LAK on r2SCAN geometries run on amorphous oxide of Ga and Zn in the atomic ratio 1:2, Zn atom (bonded to 4 O; to 3 O without the defect; 3.29 Å from the defect) at an O vacancy (charge +2; the missing O was bonded to 3 Zn; nearest metals Zn at 2.1 Å, Zn at 2.7 Å, Zn at 2.7 Å, Ga at 3.2 Å and Zn at 3.3 Å) (remark: such values missed their lab check; a learned potential made the glass; includes a lasting rearrangement of the glass) finished: quadrupole coupling C_Q of ⁶⁷Zn = 30.3 MHz